DFT results

| Formula | Space group | Case | Method | Remark | Result |
|---|---|---|---|---|---|
| Mg2Cd2Hg2TeS5 | C2 | ε_[010] = -3%, uniaxial | HSE06 | - | frequency of the lowest Γ-point optical mode (negative values denote imaginary frequencies) 24.07 cm^-1 |
| KNa3SiCN4 | Cm | - | r²SCAN | - | effective mass of electrons 0.58 m_0 |
| BaCu2GeSe4 | I222 | +0.75% biaxial strain in the (001) plane | r2SCAN+rVV10 | - | elastic strain energy 0.694 meV per atom; average in-plane stress (tensile positive) 0.585 GPa |
| cadmium orthostannate | Pbam | - | r²SCAN | - | highest Gamma-point phonon wavenumber of the calculated cell 611.3 cm^-1 |
| intermetallic VPd7 | I4/mmm | +2% uniaxial deformation along [110], cell otherwise fixed | r2SCAN+rVV10 | - | calculated band gap 0.00 eV |
| intermetallic PtNiCu2Al4 | Pmmm | - | HSE06 | doubtful: it includes the strain energy of another functional's geometry | enthalpy of formation -0.58 eV atom⁻¹ |
| perovskite Ti3AlC | - | ε_biax = +1.2% in the (001) plane | HSE03 | without LO-TO splitting | top zone-centre optical mode 726 cm^-1 |
| InAl2PAs2 | I-4m2 | ε_[110] = -1%, uniaxial | PBEsol | without LO-TO splitting | top zone-centre optical mode 399 cm^-1 |
| Ti2Ir | I4/mmm | - | MACE-MPA-0 (machine-learned potential) | - | compression modulus 219 GPa |
| intermetallic Ti3Ni2Ag3 | P-62m | - | EAM (force field) | - | compression modulus 112 GPa |
| ordered Al0.75In0.25Se | Pm-3m | - | SOGGA | - | enthalpy of formation -0.37 eV atom⁻¹ |
| Zr3S5Te | P3m1 | at 6 GPa | r2SCAN+D3(BJ) | - | (V − V_0)/V_0 -11.49 % |
| silicon dioxide | P6322 | ε_[0001] = +2.4%, uniaxial | HSE06 | - | average Poisson strain -0.897 % |
| MgScIrRh | F-43m | - | RPA@r2SCAN | - | enthalpy of formation -0.76 eV atom⁻¹ |
| Be6S5O | P31m | - | PBEsol+D3(BJ) | - | frequency of the lowest Γ-point optical mode (negative values denote imaginary frequencies) 169.9 cm^-1; mean electronic dielectric constant ε_∞ 5.392; isotropically averaged refractive index n(λ → ∞) 2.322; signed birefringence (n_ε − n_ω) 0.024 |
| CaRhSn5 | P4/mmm | - | PBEsol | - | volumetric mass density 7.380 g cm⁻³; average nearest-neighbour interatomic distance 2.916 Å; unit-cell parameter a 4.643 Å; lattice parameter c 7.687 Å; average distance from the Sn site to its first coordination shell 3.195 Å |
| BaSrSe2O6 | R-3 | - | HSE06 | - | calculated band gap 5.66 eV |
| strontium calcium cadmium sulfide SrCa4CdS6 | C2/m | at the lattice parameters of SrCa4CdSe6 | HSE06 | - | calculated band gap 3.14 eV |
| yttrium zirconium nitride Y2ZrN3 | P-3m1 | - | BLYP | - | volume 14.1 Å^3/atom |
| cooperite (platinum monosulfide) | - | ε_[100] = -1%, uniaxial | PBEsol | - | elastic strain energy 1.013 meV per atom; uniaxial normal stress (compression negative) -1.523 GPa |
| In4Bi | P-3m1 | - | PBEsol | without LO-TO splitting | top zone-centre optical mode 117 cm^-1 |
| intermetallic ZrNbAl4 | F-43m | - | HSE06 | - | DOS within ~0.2 eV of E_F 0.352 states/eV per atom |
| TiGeO4 | I-4m2 | - | r²SCAN | - | static ε_r 16.4 |
| mercury cadmium zinc telluride Hg2CdZnTe4 | I-4 | - | PET-OMAD-S (machine-learned potential) | - | volume 32.7 Å^3/atom |